{"compound": "CuAl3", "space_group": "I4/mmm", "method": "r2SCAN meta-GGA", "in-plane ρ_0 × λ (⊥ c) [10⁻¹⁶ Ω m²]": 5.931, "ρλ along the c-axis [10⁻¹⁶ Ω m²]": 6.758}
{"compound": "B1 LaBi", "method": "PET-OMAD-S (machine-learned potential)", "cell volume per atom [A^3/atom]": 35.8}